First-principles data

* bulk solid AlF$_3$ (R-3c), etch reaction AlF3(s) + 3 CF3COOH(g) → Al(CF3COO)3(g) + 3 HF(g): HSE06-D3(BJ)//r2SCAN+rVV10 (remark: only r2SCAN+rVV10 has a lab check's verdict) overall reaction energy per atom removed 3.10 eV
* fluorinated m-HfO$_2$($\bar{1}$11), F areal density 18.3 × 10¹⁴ cm⁻², reaction Hf* + 4 F* + 3 Hdmae(g) → Hf vacancy + HfF(dmae)3(g) + 3 HF(g) (dmae = 2-dimethylaminoethoxide) at a top Hf atom (originally bonded to 6 F; already out on the surface, 6.3 Å from its lattice site), for a reconstructed variant of the surface, lateral cell area 1.31 nm²: HSE06-D3(BJ)//r2SCAN+rVV10 (remark: r2SCAN+rVV10 missed its lab check on which materials etch; the surface has many rebuilt forms, and lower ones may exist; the surface is metastable, as it has a lower form) overall reaction energy per atom removed 2.47 eV
* (100) surface of β-ZrF$_4$, reaction Zr* + 4 F* + 2 PEt3(g) → Zr vacancy + ZrF4(PEt3)2(g) at a top Zr atom (originally bonded to 6 F), surface unit cell of 1.54 nm²: RPBE//r2SCAN+rVV10 (remark: not checked against measurements) overall reaction energy per atom removed 0.04 eV
* bulk solid Ga$_2$O$_3$ (C2/m), etch reaction 1/2 Ga2O3(s) + 3 HCl(g) + en(g) → GaCl3(en)(g) + 1.5 H2O(g) (en = ethylenediamine): rev-vdW-DF2//r2SCAN+rVV10 (remark: only r2SCAN+rVV10 has a lab check's verdict) overall reaction energy per atom removed -1.69 eV
* bulk GaF3 (R-3c), etch reaction GaF3(s) + NH3(g) → GaF2(NH2)(g) + HF(g): r2SCAN+rVV10 overall reaction energy per atom removed 3.19 eV
* bulk solid ZnF$_2$ (P42/mnm), etch reaction ZnF2(s) + iPrOH(g) → ZnF(OiPr)(g) + HF(g): r2SCAN+rVV10 overall reaction energy per atom removed 3.11 eV
* bulk CuCl2 (C2/m), etch reaction CuCl2(s) + 2 H2O(g) → Cu(OH)2(g) + 2 HCl(g): RPBE//r2SCAN+rVV10 (remark: only r2SCAN+rVV10 has a lab check's verdict; a structure isn't fully relaxed) overall reaction energy per atom removed 2.02 eV
* bulk solid Y$_2$O$_3$ (Ia-3), etch reaction 1/2 Y2O3(s) + 3 HCl(g) + N2H4(g) → YCl3(N2H4)(g) + 1.5 H2O(g): r2SCAN+rVV10 overall reaction energy per atom removed -0.35 eV